We ran DFT-r2SCAN on cubic Ca3 O12 Sc2 Ti3 [#230] and found that its net magnetic moment μ is 0.00 μB/atom.
When rhombohedral Ag1 I1 [#160] is calculated with r2SCAN+D4 (remark: or more), the effective hole mass m_h* along the direction of largest mass is 50 m_0.
We ran DFT (LDA) on triclinic Cd5 O20 Pb1 Ti7 [#1] and found that its crystal density is 6.59 g/cc.
We ran DFT-r2SCAN on monoclinic Dy3 S6 Sc2 [#12] and found that its crystal density is 5.46 g/cc, its decomposition energy ΔE_d (compound minus competing phases) is 7 meV atom⁻¹ and its density of states at the Fermi energy is 0.40 per eV per atom.
We ran r2SCAN+D4 on trigonal Cd1 N2 Zr1 [#156] and found that its heat of formation is -0.98 eV per atom.
We ran DFT-r2SCAN on NaP [P212121] and found that its effective hole mass m_h* along the direction of largest mass is 1.69 m_0, its energy separation between the highest and second-highest valence bands at the VBM k-point is 0.62 eV, its minimum interband spacing to the next-higher band over near-edge electron states is 0.36 eV, its smallest separation ΔE_min to the next band for near-edge hole states is 0.38 eV and its averaged effective mass of the heavier carrier type (electron or hole) is 0.87 m_0.
We ran vdW-DF3-opt2 on tetragonal Nb5 Sb4 [#87] and found that its heat of formation is -0.29 eV per atom.
When rhombohedral C1 N1 Ti2 [#166] is calculated with DFT-r2SCAN, the crystal density is 5.13 g/cc, the decomposition energy ΔE_d (compound minus competing phases) is 3 meV atom⁻¹ and the density of states at the Fermi energy is 0.33 per eV per atom.
We ran DD-r2SCANH with spin-orbit coupling on HgZnCl4 [I-4] and found that its calculated electronic band gap is 5.20 eV.
We ran phonons alone in r2SCAN, at 300 K on Ti2MoIr [Fm-3m] and found that its electron λ_mfp(300 K) is 5.1 nm.
When Ag3BiO3 [I41] is calculated with DFT-r2SCAN, the effective hole mass m_h* along the direction of largest mass is 17.82 m_0, the energy separation between the highest and second-highest valence bands at the VBM k-point is 0.07 eV, the minimum interband spacing to the next-higher band over near-edge electron states is 0.10 eV, the smallest separation ΔE_min to the next band for near-edge hole states is 0.00 eV, the energy separation between the CBM and the opposite-spin conduction band edge is 0.00 eV and the depth of the highest opposite-spin valence state below the valence band maximum is 0.00 eV.
When rhombohedral Cs2 Nb3 O12 Re1 [#160] is calculated with DFT-r2SCAN, the heat of formation is -2.58 eV per atom.
We ran r2SCAN+D3 on rhombohedral Bi2 Pt1 Se2 [#166] and found that its calculated electronic band gap is 0.00 eV.
We ran r2SCAN+rVV10, at 0 K, by one route on hexagonal K1 Nb1 Se2 [#186] and found that its P_s is 0.7 μC/cm².
We ran DFT-r2SCAN on tetragonal Ca1 F8 Pb2 Ra1 [#119] and found that its clamped-ion dielectric permittivity ε(∞) is 2.73, its min. optical phonon freq. is 56 cm^-1 and its frequency of the highest phonon mode is 361 cm^-1.
We ran DFT-r2SCAN on Ag4TeS7 [P1] and found that its crystal density is 4.58 g/cc, its decomposition energy ΔE_d (compound minus competing phases) is 65 meV atom⁻¹ and its crystal binding energy relative to isolated atoms is 2.89 eV per atom.
When tetragonal Au4 Ta1 [#87] is calculated with DFT-r2SCAN, the net magnetic moment μ is 0.00 μB/atom.
When cubic Bi2 Pt1 [#225] is calculated with DFT-r2SCAN, the net magnetic moment μ is 0.00 μB/atom.
When monoclinic V₆C₅ [#12] is calculated with DFT-r2SCAN, the crystal density is 5.70 g/cc, the decomposition energy ΔE_d (compound minus competing phases) is -21 meV atom⁻¹, the crystal binding energy relative to isolated atoms is 6.67 eV per atom and the density of states at the Fermi energy is 0.56 per eV per atom.
We ran r2SCAN, of the electrons alone, at long wavelengths on defect chalcopyrite ZnIn₂Se₄ and found that its birefringence is 0.007 and its refraction index is 2.623.
We ran r2SCAN+rVV10 on rhombohedral Br3 Rb1 Sn1 [#161] and found that its static dielectric constant κ is 18.2.
When trigonal Mo1 S4 Ta1 [#156] (wavelength: 633, thickness: 10) is calculated with DFT-r2SCAN, the minimum principal-axis plasma energy ħω_p,min is 0.29 eV, the spectral width of the transparent region above the lowest plasmon frequency is 0.00 eV, the reflectance (633 nm) is 29 %, the −ε_1/ε_2 at 633 nm is 0.00, the CIELAB lightness is 62 and the redness (a*) is 2.
When hexagonal C1 Nb2 Sb1 [#194] is calculated with DFT (LDA), the crystal density is 8.70 g/cc and the density of states at the Fermi energy is 0.55 per eV per atom.
We ran PBEsol, at 300 K with vibrations on orthorhombic B8 Be1 Lu2 Ni1 [#38] and found that its finite-temperature volume V at room temperature (DFT-PBEsol, vibrations included) is 9.03 Å³/atom.